DFT results

harmonic transition-state theory on r2SCAN+rVV10//rev-vdW-DF2 predicts that the dissociation step *IrH(PF3)4 → *IrH(PF3)3 + *PF3 on O/Ir(111) with 5.0 O atoms per nm² already on the surface (periodic surface cell of 1.61 square nanometres) (remark: the same calculation in rev-vdW-DF2 missed its lab check on clean surfaces' barriers; the saddle is mainly another motion than the bond's breaking; may be too fast, as any rise to the separated fragments isn't counted) has a log10 of the forward rate constant in s⁻¹ (200 °C) of 5.9, a log10 of the forward rate constant in s⁻¹ (300 °C) of 6.9 and a log10 of the forward rate constant in s⁻¹ (400 °C) of 7.5.